Calculated properties

* monoclinic HfO2 (space group P21/c), pair made of an interstitial copper atom and substitutional nitrogen on the oxygen site, in its lowest form at each charge: DD-r2SCAN (remark: not checked against measurements) minimum principal component of the elastic dipole tensor, charge state +2, Fermi level at the valence band maximum (positive for expansion) 1.9 eV, intermediate principal value of the elastic dipole tensor (positive = expansive) for charge state +2, Fermi level at the VBM 9.6 eV, highest principal component of the elastic dipole tensor, P_max (charge state +2, Fermi level at the valence band maximum, positive for expansion of the host) 15.2 eV
* 3C-SiC (space group F-43m), Mn on Si's site, in its lowest form at each charge: r²SCAN (remark: not checked against measurements) minimum principal component of the elastic dipole tensor, charge state -1, Fermi level at the valence band maximum (positive for expansion) 1.8 eV, intermediate principal value of the elastic dipole tensor (positive = expansive) for charge state -1, Fermi level at the VBM 8.5 eV, highest principal component of the elastic dipole tensor, P_max (charge state -1, Fermi level at the valence band maximum, positive for expansion of the host) 8.5 eV
* diamond cubic Si (space group Fd-3m), C on Si's site next to interstitial O, in its lowest form at each charge: HSE algebraically smallest eigenvalue of P_ij, the elastic dipole tensor, in the 0 charge state (positive if the crystal expands) -13.8 eV, P_2 (q = 0), elastic dipole tensor eigenvalue with P_1 ≤ P_2 ≤ P_3 (positive for expansion) -12.8 eV, highest principal component of the elastic dipole tensor, P_max (charge state 0, positive for expansion of the host) 0.8 eV